Calculated properties

Compound; System; Method; Remark; Result
amorphous In-Zn-O with In:Zn = 1:2; "Zn atom (bonded to 5 O; 2.69 Å from the defect) at interstitial H (charge -1; as H on metal; nearest metals Zn at 1.7 Å, Zn at 1.7 Å, Zn at 2.6 Å, Zn at 2.7 Å and Zn at 2.9 Å)"; LAK on r2SCAN geometries; "such values missed their lab check; a learned potential made the glass; usually not the lowest form at this charge; includes a lasting rearrangement of the glass"; quadrupole coupling C_Q of ⁶⁷Zn -26.9 MHz
amorphous Ga-Zn-O with Ga:Zn = 1:1; "Zn atom (bonded to 4 O; 3.96 Å from the defect) (the lower in coupling of 2 such) at an O vacancy holding one H (charge +1; as H on metal; the missing O was bonded to 3 Ga; nearest metals Ga at 1.9 Å, Ga at 2.4 Å, Ga at 2.8 Å, Zn at 2.9 Å and Zn at 3.4 Å)"; DFT (r2SCAN); "such values missed their lab check; a learned potential made the glass"; "quadrupole coupling C_Q of ⁶⁷Zn -17.0 MHz; field-gradient asymmetry η 0.88"
amorphous Ga-Zn-O with Ga:Zn = 1:2; "Zn atom (bonded to 4 O; 3.88 Å from the defect) at an O vacancy holding one H (charge -1; as H on metal; the missing O was bonded to 1 Ga and 3 Zn; nearest metals Zn at 1.8 Å, Zn at 1.9 Å, Ga at 2.3 Å, Zn at 2.4 Å and Zn at 3.3 Å)"; LAK on r2SCAN geometries; "such values missed their lab check; a learned potential made the glass; metals trap two of the electrons, and in HSE06 such forms are almost never as stable as charge +1; includes a lasting rearrangement of the glass"; quadrupole coupling C_Q of ⁶⁷Zn 9.7 MHz
non-crystalline In–Ga–Zn oxide with [In]:[Ga]:[Zn] = 2:1:3; "Zn atom (bonded to 4 O; 3.27 Å from the defect) at an O vacancy (charge 0; the missing O was bonded to 1 In, 1 Ga and 1 Zn; nearest metals Ga at 1.7 Å, Zn at 1.7 Å, In at 2.2 Å, In at 3.0 Å and Zn at 3.3 Å)"; LAK on r2SCAN geometries; "such values missed their lab check; a learned potential made the glass"; quadrupole coupling C_Q of ⁶⁷Zn 23.0 MHz
amorphous In-Zn-O with In:Zn = 1:5; "Zn atom (bonded to 4 O; 2.53 Å from the defect) at an O vacancy (charge +2; the missing O was bonded to 1 In and 3 Zn; nearest metals Zn at 1.7 Å, Zn at 1.9 Å, Zn at 2.5 Å, In at 2.7 Å and Zn at 3.3 Å)"; HSE06 on r2SCAN geometries; "such values missed their lab check; a learned potential made the glass; includes a lasting rearrangement of the glass"; quadrupole coupling C_Q of ⁶⁷Zn 14.0 MHz
amorphous Ga-Zn-O with Ga:Zn = 1:5; Zn atom (bonded to 4 O at 1.92 to 2.06 Å), defect-free, melt-quenched sample 5; DFT (r2SCAN); "such values missed their lab check; a learned potential made the glass; the sign means little, as η is near 1"; "quadrupole coupling C_Q of ⁶⁷Zn 26.3 MHz; field-gradient asymmetry η 0.95"
non-crystalline In–Ga–Zn oxide with [In]:[Ga]:[Zn] = 1:3:6; "Zn atom (bonded to 4 O; to 5 O without the defect; 2.54 Å from the defect) at an O vacancy (charge 0; the missing O was bonded to 1 Ga and 3 Zn; nearest metals Ga at 1.4 Å, Zn at 1.7 Å, Zn at 1.8 Å, Zn at 2.5 Å and Zn at 3.5 Å)"; DFT (r2SCAN); "such values missed their lab check; a learned potential made the glass"; "quadrupole coupling C_Q of ⁶⁷Zn 13.8 MHz; field-gradient asymmetry η 0.43"
a-InGaZnO4; "Zn atom (bonded to 4 O; 3.46 Å from the defect) at an O vacancy with one H 3.5 Å away (charge -1; as H on metal; the missing O was bonded to 3 In and 1 Ga; the metals nearest to the vacant site are In at 1.6 Å, In at 1.8 Å, In at 2.2 Å, Zn at 3.5 Å and Ga at 3.6 Å)"; HSE06 on r2SCAN geometries; "such values missed their lab check; a learned potential made the glass; metals trap two of the electrons, and in HSE06 such forms are almost never as stable as charge +1"; quadrupole coupling C_Q of ⁶⁷Zn -14.9 MHz
amorphous In-Ga-Zn oxide (In:Ga:Zn = 2:1:2); "Zn atom (neighbours O at 1.90, 1.92 and 1.94 Å; nearest metal Zn at 2.77 Å; 2.52 Å from the defect) at an O vacancy (charge +2; the missing O was bonded to 2 In and 1 Zn; nearest metals In at 2.2 Å, In at 2.3 Å, Zn at 2.5 Å, Zn at 2.9 Å and Ga at 3.5 Å)"; DFT (r2SCAN); "such values missed their lab check; a learned potential made the glass"; "quadrupole coupling C_Q of ⁶⁷Zn 51.8 MHz; field-gradient asymmetry η 0.12"
non-crystalline In–Ga–Zn oxide with [In]:[Ga]:[Zn] = 5:1:6; "Zn atom (bonded to 4 O; 2.54 Å from the defect) at an O vacancy holding two H (charge +2; as one H on metal and a hydroxyl; the missing O was bonded to 2 In and 1 Ga; nearest metals Ga at 1.8 Å, In at 2.3 Å, In at 2.4 Å, Zn at 3.4 Å and Zn at 3.7 Å)"; HSE06 on r2SCAN geometries; "such values missed their lab check; a learned potential made the glass"; quadrupole coupling C_Q of ⁶⁷Zn -10.6 MHz
amorphous In-Zn oxide (In:Zn = 1:3); "Zn atom (bonded to 4 O; 3.71 Å from the defect) at an O vacancy with one H 3.2 Å away (charge -1; as H on metal; the missing O was bonded to 4 Zn; the metals nearest to the vacant site are Zn at 1.5 Å, Zn at 1.6 Å, Zn at 2.0 Å, Zn at 2.7 Å and Zn at 3.2 Å)"; LAK on r2SCAN geometries; "such values missed their lab check; a learned potential made the glass; it may ionize in a larger cell; metals trap two of the electrons, and in HSE06 such forms are almost never as stable as charge +1"; quadrupole coupling C_Q of ⁶⁷Zn -15.9 MHz
amorphous In-Ga-Zn oxide (In:Ga:Zn = 1:3:2); "Zn atom (bonded to 4 O; 2.70 Å from the defect) at interstitial H (charge -1; as a hydroxyl; nearest metals Ga at 2.4 Å, Ga at 2.7 Å, Ga at 2.7 Å, Zn at 2.7 Å and Zn at 2.7 Å)"; HSE06 on r2SCAN geometries; "such values missed their lab check; a learned potential made the glass; metals trap two of the electrons, and in HSE06 such forms are almost never as stable as charge +1; includes a lasting rearrangement of the glass"; quadrupole coupling C_Q of ⁶⁷Zn 18.4 MHz